Calculated properties

GGA-PBEsol gives interstitial Si in diamond-cubic Ge in Fd-3m (charge +2) (remark: from a small supercell, whose images affect the defect strongly; the host's gap nearly or wholly closes in this functional) a stretching force constant between silicon and each of its 4 nearest germanium atoms of 3.2 eV/Å² and a radial spring constant between silicon and the 5th to 10th closest germanium atoms of 1.4 eV/Å².